Calculated properties

Task: estimate the HSE06-D3(BJ)//r2SCAN+rVV10 result for the reaction O-H* + SiH3Cl → O-SiH2Cl* + H2 on a-SiO2 with an OH site density of 4.1 sites/nm² (1.45 nm² of surface per supercell) (remark: r2SCAN+rVV10 missed its lab check on barriers; one patch of a glass that a learned potential made; the slab has a lower form).
Answer: E_TS − E_IS, with the adsorbed state as initial state (IS) 1.25 eV and saddle-point energy relative to the isolated reactants 0.61 eV

Q: What does HSE06-D3(BJ)//r2SCAN+rVV10 with a ωB97M-V cluster correction give for the etch step (*Si)3Si• + CF4(g) → (*Si)3SiF + CF3(g) (the dangling bond taking F from CF4) on Si(111), with one H on each top Si atom (1.15 nm² cell) (remark: r2SCAN+rVV10 missed its lab check on barriers; semilocal DFT tends to lower or remove radicals' barriers)?
A: The E(TS) − E(adsorbed reactants) is 1.63 eV, the ΔE_TS vs. isolated reactants is 1.52 eV, the ΔE‡_rev (adsorbed products → TS) is 1.87 eV and the overall energy barrier (largest increase from any state to a subsequent one, including desorption) is 1.63 eV.